Simulation summary

PBEsol+D3(BJ) run on rhombohedral SrS2O6 (space group R3), freestanding sheet, 4-layer stack finished: conduction band minimum below the vacuum level = 2.29 eV
DFT (r2SCAN) run on trigonal CoPdAu2In (space group P3m1) finished: near-Fermi-level density of states (DOS, window half-width ≈ 0.4 eV) = 0.464 states/eV per atom, largest local magnetic moment (spin contribution) = 2.144 μB
DFT-PBEsol run on monoclinic KFeCl3 (space group C2/m) finished: bulk elastic modulus = 13 GPa
TM run on hexagonal Zr2Pt2GaAl (space group P-6m2) finished: near-Fermi-level density of states (DOS, window half-width ≈ 0.4 eV) = 0.669 states/eV per atom